ZrTaC [P2/m]; PET-MAD-S 1.6 (machine-learned potential); volume per atom: 15.4 Å3/atom